Simulation summary

With r2SCAN+rVV10, we obtain for RhNiSi₂ (P4mm, no. 99) an electronic DOS in a window of about ±0.4 eV centered on the Fermi energy of 0.364 states/eV per atom.

With AM05, we obtain for the (001) surface plane of TaV₂N (C2/m, no. 12) (8.4 Å thick film) an E_vac − E_F of 2.9 eV.

With HSE06, we obtain for the (11-20) surface plane of KScSe₂ (R-3m, no. 166) (7.9 Å thick film) a surface energy per unit area of 0.5 J/m2.

Calculations on the (001) surface plane of Ir₈Al (I4/mmm, no. 139) (5.8 Å thick film) with PET-OMat-S (machine-learned potential) yield a surface energy per unit area of 2.6 J/m2.

With PBEsol, we obtain for an Au_{Pt} center in ZrTi₂PtSi₄ (Pm, no. 6) (substitution level 1/4) a unit-cell parameter a of 4.928 angstrom, a b-axis lattice constant of 3.702 angstrom, a unit cell dimension c of 6.839 angstrom, an average distance from the impurity site to the 6 nearest atoms of 2.689 angstrom and a relative variation of the volume per atom of 1.597 %.

With TM, we obtain for a sheet of TaSe2 (Cmce) (3 layers) an electronic DOS in a window of about ±0.2 eV centered on the Fermi energy of 0.823 states/eV per atom.

With PBEsol, we obtain for an In_{Pd} center (next to 4 Al and 8 Pd) in TaPd₆Al (P4/mmm, no. 123) (substitution level 1/24) a substitution energy of 1.0 eV.

Calculations on the (110) surface of MoCu (P4/mmm) (5.4 Å film) with LDA yield an electronic DOS in a window of about ±0.2 eV centered on the Fermi energy of 1.441 states/eV per atom.

Calculations on dittmarite-type KH₂NiPO₅ with LDA (remark: doubtful: it includes the strain energy of another functional's geometry) yield an E_form of -1.8 eV atom⁻¹.

Calculations on the (101) surface plane of Mg₄GaSn₅ (P4/mmm, no. 123) (9.9 Å thick film) with MS-B86bl (remark: doubtful) yield an electronic DOS in a window of about ±0.2 eV centered on the Fermi energy of 0.450 states/eV per atom.

With r²SCAN, we obtain for TiCu3 (Pm-3m) a unit-cell parameter a of 3.741 angstrom, a mass density of 7.565 g/cm³, a mean nearest-neighbor separation of 2.645 angstrom and a Cu–neighbour distance averaged over the 12 closest atoms of 2.645 angstrom.

With r²SCAN, we obtain for a V_{Se}⁰ center (next to 1 Cd and 3 Zn) in CdZn₂Se₂Te (Cm, no. 8) (supercell of 36 atoms) an average nearest-neighbor outward relaxation at the defect site of -0.107 angstrom and a max. displacement of host atoms of 0.983 angstrom.

With r2SCAN+D3(BJ)-ATM, we obtain for VNbO₄ (C2/m, no. 12) a largest atomic spin magnetic moment of 1.575 μB.

Calculations on a Bi_{Zr} center (site 1 of 2) in Hf₃Zr₄TaN₈ (R-3m, no. 166) (substitution level 1/8) with vdW-DF2 yield an electronic DOS in a window of about ±0.4 eV centered on the Fermi energy of 0.369 states/eV per atom.

Calculations on OsIn3 (P42/mnm) with TM yield an energy at which optical absorption first reaches 10 per micrometre of 1.012 eV, a power reflection coefficient at 589 nm of 46.30 %, a n(589 nm) of 4.691, an optical extinction coefficient at a wavelength of 589 nm of 1.599, a n(193 nm) of 0.928 and an optical extinction coefficient at a wavelength of 193 nm of 2.499.

With mBEEF, we obtain for the (010) surface of WRh5 (Amm2) (8.2 Å film) an E_vac − E_F of 4.4 eV.